Calculated properties

Ba2Ga2Al3 (space group C2/m)
functional: r2SCAN
R(450 nm): 53 %
R(550 nm): 50 %
R(633 nm): 50 %
R(650 nm): 50 %